First-principles data

PW91 gives the (10-10) surface plane of vanadium molybdenum nitride (VMoN2) (P-3m1, No. 164) (9.7 Å slab) a DOS within ~0.2 eV of EF of 0.523 states/eV per atom. SevenNet-l3i5 (machine-learned potential) gives a neutral Cu vacancy (site 1 of 2) in Cu2ZnPbS4 (I-4) (32-atom cell, from the pure elements) a defect formation energy of 1.31 eV.